Simulation summary

LAK on r2SCAN geometries run on amorphous InGaZnO₄ quenched at 270 K/ps, In atom (bonded to 5 O; 3.83 Å from the defect) at interstitial H (charge -1; as a hydroxyl; nearest metals Ga at 2.4 Å, In at 2.5 Å, Zn at 2.5 Å, In at 2.8 Å and In at 2.8 Å) (remark: such values missed their lab check, which had only other elements; a learned potential made the glass; metals trap two of the electrons, and in HSE06 such forms are almost never as stable as charge +1; includes a lasting rearrangement of the glass) finished: ¹¹⁵In C_Q = 245 MHz
ωB97X-D3(BJ) run on gas-phase reaction Si(CH3)3(OCH3) + Si(OH)3(Si(OH)3) → Si(CH3)3(Si(OH)3) + Si(OH)3(OCH3), second reactant: a molecular model of an oxygen vacancy, which is an Si-Si bond; surface modeled: silica finished: Si-Si distance (new bond in the first product) = 2.32 Å, Si-Si Mayer bond order (new bond in the first product) = 0.89, net atomic charge on the first product's reaction-site Si from Hirshfeld population analysis = 0.29 e, r_Si–O (new bond in product 2) = 1.63 angstrom, Mayer bond order of the new Si-O bond in the second product = 1.20, Si Hirshfeld charge (product 2) = 0.56 e
transition-state theory on r2SCAN-D4//PBE0-D3(BJ) run on gas-phase reaction Ti(C5Me5)(OMe)3 + H2O → Ti(C5Me5)(OH)(OMe)2 + MeOH (remark: not checked against measurements; the saddle lies below the separated products; the barrier from the reactants' complex may be much higher) finished: log10 of the pseudo-first-order rate constant in s⁻¹ at 100 Pa of co-reactant and 200 °C = 0.2, log10 of the pseudo-first-order rate constant in s⁻¹ at 100 Pa of co-reactant and 300 °C = 0.5, log10 of the pseudo-first-order rate constant in s⁻¹ at 100 Pa of co-reactant and 400 °C = 0.7
ωB97M-V//ωB97X-D3(BJ) run on the gas-phase addition MoO2Br2 + SiH4 → MoO(SiH3)(OH)Br2 (remark: not checked against measurements) finished: activation enthalpy ΔH‡ at 298 K for the singlet pathway from isolated reactants = 174.9 kJ/mol
LAK on r2SCAN geometries run on amorphous In-Ga-Zn oxide (In:Ga:Zn = 5:1:3), O atom (bonded to 2 In and 1 Zn; 3.07 Å from the defect) at an O vacancy (charge 0; the missing O was bonded to 1 Ga and 2 Zn; nearest metals Ga at 1.6 Å, Zn at 1.7 Å, Zn at 1.7 Å, Zn at 3.0 Å and Zn at 3.2 Å) (remark: such values missed their lab check; a learned potential made the glass) finished: ¹⁷O quadrupolar coupling constant C_Q = 5.35 MHz
PBEsol on rescaled r2SCAN geometries run on W [Im-3m], free-standing 1.28 nm diameter [110] nanowire, 36 atoms per repeat, 300 K, current along the wire (remark: not checked against measurements; the k-mesh may miscount a channel) finished: ballistic Landauer conductance = 8.39 G₀, ballistic conductance per unit cross-sectional area = 0.512 ×10¹⁵ S/m², (G_bal/A)/(G_bal/A)_bulk = 0.565, conductivity relative to bulk at the same constant relaxation time = 0.136, majority-spin fraction of the ballistic conductance = 48 %
r2SCAN + Boltzmann transport with a constant mean free path run on ScNiSi₃ [Cmmm, orthorhombic], r2SCAN structure, axes c < a < b (remark: this method missed its lab check; a component's sign depends on the scattering that is assumed; the bands' parts of the mean Hall coefficient nearly cancel, so unequal scattering could change even its sign; so anisotropic that a polycrystal's value can lie far from the mean) finished: ordinary low-field Hall coefficient RH for B ∥ a at 295 K (negative for electrons) = -1.47 ×10⁻¹⁰ m³/C, ordinary RH at 295 K (H ∥ b, low-field limit, negative if electron-like) = 4.21 ×10⁻¹⁰ m³/C, low-field ordinary Hall coefficient RH at 295 K for B ∥ c = -2.63 ×10⁻¹⁰ m³/C, 295 K ordinary Hall coeff. (low field, avg. over directions, − for electrons, + for holes) = 0.036 ×10⁻¹⁰ m³/C
RPBE//r2SCAN+rVV10 run on bare InN(101̄0) surface, reaction Zn (adatom) + In (top layer) → Zn (top layer) + In (adatom) (an adatom's exchange into the top layer), 1.61 nm² cell (remark: not checked against measurements) finished: reaction energy = -0.81 eV
ωB97M-V//ωB97X-D3(BJ) run on dissociative electron capture by gaseous GeClBr₃ to give GeClBr₂ + Br⁻ (remark: not checked against measurements) finished: 0 K thermochemical threshold energy = -0.22 eV
HSE run on tetragonal PbTiO3 [P4mm], W on Pb's site (remark: this charge state isn't settled) finished: nearest-neighbor W-O distance (charge state +4) = 1.95 angstrom, displacement of W from the lattice site in charge state +4 = 0.44 angstrom, nearest-neighbor W-O distance (charge state +3) = 2.04 angstrom, displacement of W from the lattice site in charge state +3 = 0.25 angstrom, nearest-neighbor W-O distance (charge state +2) = 1.97 angstrom, displacement of W from the lattice site in charge state +2 = 0.55 angstrom
rev-vdW-DF2 run on pseudomorphic Os/V(100) (remark: the same calculation in r2SCAN+rVV10 missed its lab check on wetting) finished: wetting energy per atom for monolayer 1 (relative to unstrained bulk metal, negative if wetting is favorable) = -0.37 eV, energy per atom to add ML 2, referenced to strain-free bulk metal = 1.10 eV, energy per atom to add ML 3, referenced to strain-free bulk metal = 0.36 eV, change in surface energy on adding the first monolayer, relative to the bulk metal = -0.66 J m⁻², mean adatom binding energy in the first ML, gas-phase atom reference (positive = bound) = 9.08 eV, burial energy per atom of the first monolayer, below the substrate's top layer = -0.31 eV
RPBE//rev-vdW-DF2 run on the reaction SiClI2* → SiI2* + Cl* on Si/Ti-terminated C54-TiSi2(131) (axes a < b < c) (remark: no saddle, and the path may rise further) finished: E_max(proposed path) − E(adsorbed reactant) = 0.05 eV
PBEsol (partly with r2SCAN force constants) + T-matrix and Boltzmann transport run on zinc-blende GaSb [F-43m], Te on Sb's site, charge +1, no free-carrier scattering, 1e20 defects/cm³ (remark: the same calculation in r2SCAN missed its lab check on dopants that give free carriers; the defect's scattering is probably a little low; the host's gap nearly or wholly closes in this functional) finished: lattice thermal conductivity (T = 300 K, boundary mean free path Λb = 20 nm) = 3.89 W/m-K, lattice thermal conductivity (T = 300 K, boundary mean free path Λb = 100 nm) = 8.63 W/m-K, lattice thermal conductivity (T = 300 K, boundary mean free path Λb = 1000 nm) = 17.4 W/m-K
LDA run on polar orthorhombic (Pca21) ZrO₂ with Sr on 3.12% of the cation sites and compensating vacancies on 1.56% of the O sites, clamped to the polar phase's (001) plane at -3% biaxial strain, in its own lowest orientation, one quasi-random Zr31SrO63 cell (remark: not checked against measurements) finished: min(apc, bpc, cpc) = 4.871 angstrom, middle pseudocubic lattice parameter = 5.066 angstrom, longest pseudocubic lattice constant = 5.285 angstrom
CCSD(T)//ωB97X-D3(BJ) run on Cl⁻ formation from gaseous FeCl(CO)₂ by electron-induced ion-pair dissociation, leaving Fe(CO)₂⁺ (remark: not checked against measurements; a ground state's spin is unsure) finished: 0 K thermochemical threshold energy = 7.12 eV
r2SCAN+rVV10 run on polar orthorhombic (Pca21) HfO₂ with Mg on 3.12% of the cation sites and compensating vacancies on 1.56% of the O sites, (001) film at -2% biaxial strain, one quasi-random Hf31MgO63 cell, uniform polarization reversal through the tetragonal structure finished: average displacement of the anions with respect to the cations = 0.567 angstrom, average dynamical charge per anion along the switching path = -2.01 e